- hexagonal yttrium(III) hydroxide in P63/m, #176: r2SCAN+rVV10 shear modulus 36 GPa, Young's modulus 95 GPa
- thallium(I) metavanadate in Pm-3m, #221: r2SCAN meta-GGA shear modulus 90 GPa, Young's modulus 235 GPa
- MgBeSi2 in P42/nmc, #137: r2SCAN meta-GGA shear modulus 44.5 GPa, Young's modulus 112 GPa
- PbPtSe in P213: r2SCAN meta-GGA shear modulus 48 GPa, Young's modulus 125 GPa